[DFT (PBEsol)] cubic boron arsenide, phosphorus incorporated on the boron sublattice (PB), q = +2 (remark: from a small supercell, whose images affect the defect strongly): distance from P to As (the 4 nearest As) = 2.29 Å, stretching force constant between P and As (the 4 nearest As) = 9.1 eV/Å²